Simulation summary

| compound | space group | system | method | remark | principal ¹⁷O hyperfine value (smallest in size) [MHz] | principal ¹⁷O hyperfine value (middle in size) [MHz] | principal ¹⁷O hyperfine value (largest in size) [MHz] | core-polarization part of the isotropic ¹⁷O hyperfine coupling [MHz] |
|---|---|---|---|---|---|---|---|---|
| m-HfO2 | - | (V(Hf)–V(O)) defect complex, charge -3, spin 1/2, on the O site with 3 Hf at a mean 2.08 Å, about C1 symmetry, nucleus: O with 4 Hf at 2.10 to 2.27 Å, 2.1 Å from the atom with the most spin | DFT-HSE06 | - | -4.69 | -4.89 | -10.1 | 0.90 |
| α-quartz O2Si | - | Pt(i) defect, charge -1, spin 1/2, about C1 symmetry, nucleus: O with 2 Si at 1.62 to 1.63 Å and 1 Pt at 2.34 Å, 2.34 Å from the atom with the most spin | DFT-HSE06 | this charge is never the stable one | -25.3 | -25.7 | -36.1 | 1.94 |
| theta-Al2O3 | C2/m | vacancy of O, charge -1, spin 1/2, on the O site with 3 Al at a mean 1.79 Å, about Cs symmetry, nucleus: O with 3 Al at 1.75 to 1.87 Å, 5.73 Å from the atom with the most spin | DFT-HSE06 | - | -13.8 | -13.8 | -19.6 | 1.17 |